Simulation summary

crystal & system & theory & remark & ω$_{harm}$ [cm⁻¹] \\
\hline
OH-terminated α-cristobalite SiO$_{2}$(101) with 4.9 single Si-OH groups per nm² & band of the C-O stretch of CO bonded to Ru (the lower in wavenumber of 2 such; one mode per cell) at the reacting site after the step O-H* + RuCpEt(CO)2 → O-Ru(C5H5)(CO)2* + C2H6, 1.6 nm² supercell & rev-vdW-DF2 & such values missed their lab check in r2SCAN+rVV10; the product may have lower forms & 1978 \\